{"compound": "Zn7Cu", "space_group": "#69", "system": "ε_biax = -1.5% in the (010) plane", "method": "PBEsol", "remark": "doubtful", "E_strain [meV per atom]": 2.500}
{"compound": "pyrochlore Lu2Pt2O7", "system": "ε_biax = -2.4% in the (111) plane", "method": "PET-OMAD-S (machine-learned potential)", "E_strain [meV per atom]": 15.90, "mean biaxial stress (tension positive) [GPa]": -9.751}
{"compound": "PdAuIn", "space_group": "#107", "system": "uniaxially strained by -0.75% along [001]", "method": "PET-OMAD-S (machine-learned potential)", "E_strain [meV per atom]": 0.131, "applied uniaxial stress (σ > 0 for tension) [GPa]": -0.344}
{"compound": "CdSe", "space_group": "Fm-3m", "system": "-0.75% uniaxial strain along [001]", "method": "MACE-MPA-0 (machine-learned potential)", "E_strain [meV per atom]": 0.324, "applied uniaxial stress (σ > 0 for tension) [GPa]": -0.599}